Formula; Case; Functional; Remark; Result
Si diffusion along the coincidence interface of Ir(111) with Si-terminated 3C-SiC(111); 4:3 heterointerface supercell, azimuthal angle 30°, misfit strain of 1.9% and 1.9% accommodated in SiC; RPBE; "the same calculation in r2SCAN missed its lab check; an idealized interface"; "energy penalty for substitutional occupancy by Si relative to its most stable state there 0.00 eV; energy of substitutional Si paired with an Ir-site vacancy, relative to the lowest-energy Si state there 1.08 eV; ΔE of the Si interstitial or interstitialcy vs. the most stable Si configuration there 2.39 eV"
Si transport along the coincidence interface of Ru(0001) with TiN(111), Ti-terminated; 16:13 heterointerface supercell, azimuthal angle 13.9°, misfit strain of 0.3% and 0.3% accommodated in TiN; r2SCAN; "this method missed its lab check; an idealized interface"; "energy penalty for substitutional occupancy by Si relative to its most stable state there 0.00 eV; energy of substitutional Si paired with an Ru-site vacancy, relative to the lowest-energy Si state there 1.47 eV"
Si lattice diffusion in bcc W; -; PBEsol; the same calculation in r2SCAN missed its lab check; "energy penalty for substitutional occupancy by Si relative to its most stable state there 0.00 eV; energy of substitutional Si paired with an W-site vacancy, relative to the lowest-energy Si state there 3.13 eV"